[VASP (PBEsol with hybrid band edges)] sulfur-doped CuI with a dopant concentration of 10^17 cm⁻³, grown at 200 °C with anion share 0.77 and a hydrogen partial pressure of 10^0 bar (remark: hydrogen from H2 or its compound with the anion, whichever gives it the lower chemical potential): log10 of the hole concentration in cm⁻³ = 18.66, log10(compensating charge concentration [cm^-3]) = 16.87, log₁₀ solid solubility (cm⁻³) = 16.58, supersaturation expressed as a chemical potential difference = 0.0200 eV